First-principles data

formula, space group, case, functional, remark, result
gas-phase ligand-exchange reaction SiBr4 + Si2H6 → SiHBr3 + SiH3SiH2Br, -, -, transition-state theory with Eckart tunneling on ωB97M-V//ωB97X-D3(BJ), not checked against measurements, "log10 of the reaction probability per collision (100 °C, high-pressure limit) -29.3; log10 of the reaction probability per collision (200 °C, high-pressure limit) -24.2; log10 of the reaction probability per collision (300 °C, high-pressure limit) -20.8; log10 of the reaction probability per collision (400 °C, high-pressure limit) -18.4"
ruthenium, #194, "cleavage along the (11-20) plane, cut between atomic planes 1.35 Å apart", DFT-r2SCAN, not checked against measurements; r2SCAN probably overstates the clean faces' magnetism, "relaxed work of separation (both faces together, in the 1×1 cell) 7.13 J/m²; rigid work of separation (both faces together, unrelaxed) 7.31 J/m²; peak traction (in rigid separation) 45.2 GPa; opening at the peak traction 0.6 Å; rigid work of separation per broken bond 0.76 eV"
(001)-stacked superlattice of perovskite-structured SrTiO3 and BaZrO3, -, "3 and 1 cation planes in turn, stress-free", r2SCAN+rVV10, not checked against measurements, energy relative to 0.75 perovskite SrTiO3 + 0.25 perovskite BaZrO3 117.9 meV per formula unit
gaseous RuO2(OSi(OH)3)2, -, -, PBE0-D3(BJ)//ωB97X-D3(BJ), -, energy of the triplet relative to the singlet 14.6 kJ/mol
"tetragonal ZrO2:Si,Sn (P42/nmc, 6.25% Si and 6.25% Sn relative to all cations)", -, "stress-free, one quasi-random Zr28Si2Sn2O64 cell", r2SCAN+rVV10, "the tetragonal cell is distorted, and is tetragonal only on average; the cell is held, and may deform if free", effective polar phonon frequency 227 cm-1
amorphous InGaZnO_x (In/Ga/Zn molar ratio 1/1/2), -, "In atom (bonded to 4 O and 1 H; to 5 O without the defect; 2.07 Å from the defect) at an O vacancy holding one H (charge +1; as H on metal; the missing O was bonded to 1 In, 1 Ga and 1 Zn; nearest metals Ga at 1.6 Å, In at 2.1 Å, Zn at 2.4 Å, Zn at 3.2 Å and Zn at 3.3 Å)", DFT-r2SCAN, "not checked against measurements; a learned potential made the glass; without the cell's charged background, about 0.2 eV higher per unit of positive charge; with the core hole its sign may differ", initial-state In 1s binding-energy shift (relative to its element's mean in the defect-free film) 0.75 eV; initial-state In 1s binding-energy shift (relative to the same atom without the defect) 0.80 eV
H-terminated Si(110), -, "reaction SiH4(g) + H* → SiH3* + H2(g) (exchange with a surface group; the molecule's Si atom gives one of its own H atoms to the leaving group, and takes the surface's) at a surface Si atom, 1.25 nm² cell", transition-state theory on RPBE//r2SCAN+rVV10, not checked against measurements, "log10 of the rate of crossing the barrier in s⁻¹ (from the gas at 1 Torr, per free site, 400 °C) -11.9; log10 of the rate of crossing the barrier in s⁻¹ (from the gas at 1 Torr, per free site, 600 °C) -7.8; log10 of the rate of crossing the barrier in s⁻¹ (from the gas at 1 Torr, per free site, 800 °C) -5.1; log10 of the rate of crossing the barrier in s⁻¹ (from the gas at 1 Torr, per free site, 1000 °C) -3.3"
"fluorinated monoclinic HfO2(-111), with 18.3 F per nm²", -, "ligand transfer F* + GeCl4 → Cl* + GeFCl3, which hands Cl to a top Hf atom (originally bonded to 5 F and 3 O), 1.31 nm² cell", RPBE//r2SCAN+rVV10, "r2SCAN+rVV10 missed its lab check on barriers; other bonds change too; the product has a lower form; the starting site has a lower form; the surface is metastable, as it has a lower form", "overall barrier (largest rise from any state to a later one, desorption included) 1.94 eV"
the reaction CO2* → CO* + O* on Si-terminated tetragonal MoSi2(112) precovered with 12.1 O per nm², -, 1.24 nm² cell, rev-vdW-DF2, "this method missed its lab check on clean surfaces' barriers; the surface itself rearranges; the layer rearranges into a higher form than its reference, and a lower one may exist; the layer has a lower arrangement that the search missed; the barrier may be too high, as the path starts above the reactants' lowest state; may include a further rebuilding of the surface", reverse activation barrier from the separately adsorbed products 1.56 eV
bare Mo(110), -, "reaction WF6 → WF5* + F* (dissociative adsorption), 1.12 nm² cell", rev-vdW-DF2//r2SCAN+rVV10, r2SCAN+rVV10 missed its lab check on barriers; a barrierless path may exist; a higher saddle may lie on the way; other bonds change too; the saddle covers only a later part of the step, activation barrier (from the start of the path) 0.00 eV; transition-state energy (relative to the separated reactants) -2.23 eV; reverse barrier 1.15 eV
"In-doped ZnO (P63mc, 2.78% of Zn sites substituted, 1.2×10²¹ cm⁻³)", -, "periodic array of neutral dopants, at the undoped r2SCAN lattice, no spin-orbit coupling", TASK on r2SCAN geometries, not checked against measurements, "dopant scattering potential for electrons (rms matrix element times cell volume, between states 0.60 Å⁻¹ apart and 1.05 eV from the band edge) 130 eV Å³"
"CoSi2(111) (bare, Si-Co-Si termination)", -, "N atom (bonded to 2 H and C, and to Si of the surface) of intact adsorbed tBuNH2, coverage 0.91 per nm²", PBEsol ΔSCF on r2SCAN+rVV10 geometries, not checked against measurements, "core-level N 1s binding-energy shift (relative to N bonded to 2 H and C in gaseous tBuNH2, after adding the adsorbate-free surface's work function) 0.86 eV"
Ta3P, P42/nbc, -, r2SCAN+rVV10//rev-vdW-DF2, not checked against measurements, formation energy (from solid Ta and black phosphorus) -0.68 eV/atom
Ga vacancy near the interface of Al2O3 on GaN(0001), -, "3.4 Å into the GaN from interface 1, the Ga face, (0001), of GaN against Al2O3, at a site bonded to 4 N", DFT-r2SCAN, one site in one model; the same calculation in HSE06 missed its lab check, effective correlation energy U (charge -1) 0.27 eV
scandium trialuminide, #221, "Ru diffusion via vacancies, on Al's site, paired with a vacancy of Al", RPBE on r2SCAN geometries, the same calculation in r2SCAN missed its lab check, activation energy of diffusion at a fixed vacancy concentration 1.85 eV
gas-phase reaction Cr(CO)5(NH3) → Cr(CO)5 + NH3, -, -, a collision-limit estimate on ωB97M-V//PBE0-D3(BJ), not checked against measurements, log10 of an upper bound on the high-pressure rate constant in s⁻¹ (200 °C) 5.4; log10 of an upper bound on the high-pressure rate constant in s⁻¹ (300 °C) 7.6; log10 of an upper bound on the high-pressure rate constant in s⁻¹ (400 °C) 9.1
oxidative attack of H2O2 on the Ge–Si bond of the GeH(SiH3)(OH)–SiH3 cluster model of SiGe in water, -, "3 further explicit waters, etchant at 1 mol/L, multistep oxidation", PBE0-D3(BJ)/SMD//B3LYP-D4, this method missed its lab check; the change with temperature is unreliable; ωB97M-V's barriers for Ge and SiGe are far above those from measured etch rates, "log10 of the Eyring rate per bond in s⁻¹ (80 °C, 1 mol/L of etchant) -1.4"
amorphous In-Ga-Zn oxide (In:Ga:Zn = 10:1:1), -, "O atom (bonded to 3 In; 3.48 Å from the defect) at an O vacancy holding one H (charge -1; as H on metal; the missing O was bonded to 4 In; nearest metals In at 2.2 Å, In at 2.2 Å, In at 2.2 Å, In at 2.3 Å and In at 3.6 Å)", HSE06 on r2SCAN geometries, "such values missed their lab check; a learned potential made the glass; it may ionize in a larger cell; metals trap two of the electrons, and in HSE06 such forms are almost never as stable as charge +1", quadrupole coupling C_Q of ¹⁷O 5.91 MHz
substitutional Pt at the W site 5.1 Å below the Si-terminated (112) surface of tetragonal WSi2, -, -, BEEF-vdW on rescaled rev-vdW-DF2 geometries, the same calculation in rev-vdW-DF2 missed its lab check on pure metals, "substitution energy (Pt taken from solid Pt, W returned to solid W) 1.09 eV"
amorphous InGaZnO4 (cooled at 270 K/ps), -, "O atom (bonded to 1 In, 1 Ga and 1 Zn; to 1 In, 1 Ga and 2 Zn without the defect; 2.86 Å from the defect) at an O vacancy (charge 0; the missing O was bonded to 1 In and 2 Zn; nearest metals Zn at 1.4 Å, In at 1.7 Å, Zn at 1.8 Å, In at 3.2 Å and Zn at 3.5 Å)", DFT-r2SCAN, "such values missed their lab check; a learned potential made the glass; the structure isn't a minimum in HSE06; the sign means little, as η is near 1", quadrupole coupling C_Q of ¹⁷O -4.96 MHz; field-gradient asymmetry η 0.90
wurtzite AlN doped with 12.5% Sc on the cation sites, -, "stress-free, one quasi-random Al42Sc6N48 cell, single domain", DFT (LDA), -, "piezoelectric constant e33 2.01 C/m²; piezoelectric constant e31 -0.72 C/m²; piezoelectric constant e15 -0.33 C/m²; piezoelectric constant e31,f of a clamped film -1.60 C/m²"
gaseous YCl3(CO), -, name: carbonyltrichloroyttrium, binary-encounter-Bethe (BEB) theory on Hartree-Fock orbitals with an ωB97M-V threshold, not checked against measurements; Hartree-Fock's electronic state may differ from DFT's, peak total electron-impact ionization cross section 15.3 Å²; electron energy at the peak of the ionization cross section 74 eV
cluster of 2 W atoms on a single layer of 1T-PtSe2, -, "lowest form found, unreacted with the surface", rev-vdW-DF2, the same calculation in r2SCAN+rVV10 missed its lab check; includes a reaction with the surface; rests on an intact structure that is metastable against reacting with the surface; the flat form isn't level, binding energy per atom against isolated adatoms (positive if bound) -3.02 eV; energy to detach one atom as an isolated adatom -6.03 eV
gallium arsenide, -, "V_Ga, charge -1, spin 1, about C3v symmetry, nucleus: As with 3 Ga at 2.44 to 2.46 Å, with the most spin, mean of 3 alike", DFT-HSE06, probably depends on the cell's size; the isotropic part lacks core polarization; in a test radical the isotropic part was over 25% off the all-electron value, isotropic ⁷⁵As hyperfine coupling a 204 MHz; axial ⁷⁵As hyperfine coupling b (A∥ = a + 2b) 60.3 MHz
the gas-phase reaction Mg(OMe)2 + NH3 → Mg(NH2)(OMe) + MeOH, -, -, ωB97M-V//PBE0-D3(BJ), not checked against measurements; the saddle lies below the separated products; the reactants first form a complex; the barrier from the reactants' complex may be much higher, "activation enthalpy at 298 K (one step, from separated reactants) -33.5 kJ/mol; Gibbs energy of activation at 298 K and 1 bar (one step, from separated reactants) 6 kJ/mol; Gibbs energy of activation at 500 K and 1 bar (one step, from separated reactants) 33 kJ/mol; Gibbs energy of activation at 700 K and 1 bar (one step, from separated reactants) 59 kJ/mol"
pristine Pt(111), -, "one impact of a neutral 4 eV Xe atom, incident at 45° from the normal, on a line that passes 1.08 Å from Pt at the top and 1.87 Å from Pt at the top, slab at 0 K, depths below the host's highest atom, negative above it", r2SCAN molecular dynamics, "one trajectory, not a mean", depth of the projectile (at 161.1 fs) -1.97 Å; depth of the projectile (at 173.1 fs) -1.99 Å; depth of the projectile (at 245.1 fs) -2.68 Å; depth of the projectile (at 281.1 fs) -3.14 Å; depth of the projectile (at 317.1 fs) -3.59 Å; depth of the projectile (at 389.1 fs) -4.48 Å
Pbca-Hf0.5Zr0.5O2 (antipolar orthorhombic polymorph), -, "clamped to the polar phase's (111) plane at 0% biaxial strain, in its own lowest orientation, one quasi-random Hf16Zr16O64 cell", HSE06 on r2SCAN+rVV10 geometries, not checked against measurements, energy relative to the polar Pca21 film -10.3 meV per formula unit
amorphous InGaZnO_x (In/Ga/Zn molar ratio 5/1/3), -, "O atom (bonded to 3 In; to 4 In without the defect; 3.58 Å from the defect) at an O vacancy holding one H (charge -1; as H on metal; the missing O was bonded to 3 In and 1 Zn; nearest metals In at 1.9 Å, Zn at 2.3 Å, In at 2.3 Å, In at 2.5 Å and In at 3.7 Å)", HSE06 on r2SCAN geometries, "such values missed their lab check; a learned potential made the glass; it may ionize in a larger cell; metals trap two of the electrons, and in HSE06 such forms are almost never as stable as charge +1; the sign means little, as η is near 1", quadrupole coupling C_Q of ¹⁷O 3.96 MHz
the gas-phase reaction TeH(SMe) → Te + MeSH, -, -, ωB97M-V//PBE0-D3(BJ), not checked against measurements; spin-orbit coupling is treated only roughly, reaction enthalpy at 298 K 111.2 kJ/mol; Gibbs energy of reaction at 298 K and 1 bar 78 kJ/mol; Gibbs energy of reaction at 500 K and 1 bar 55 kJ/mol; Gibbs energy of reaction at 700 K and 1 bar 33 kJ/mol
atomic Ir adsorbed on Ir(111) precovered with 2.9 I per nm², -, 1.03 nm² cell, rev-vdW-DF2, this method missed its lab check on clean surfaces, formation energy (against Ir(s)) 1.59 eV; change in adsorption energy from the clean surface (positive if weaker) -0.24 eV
the gas-phase dissociative electron attachment e⁻ + AlCl(NMe2)2 → AlCl(NMe2)⁻ + NMe2, -, -, ωB97M-V//ωB97X-D3(BJ), not checked against measurements, thermochemical threshold energy at 0 K 2.12 eV
H at the Σ3 (112)[1-10] symmetric tilt grain boundary in fcc Rh, -, 1.41 solute atoms per nm², DFT-r2SCAN, this method missed its lab check, segregation energy from its most stable site in bulk Rh (negative if bound) (most stable site) -0.29 eV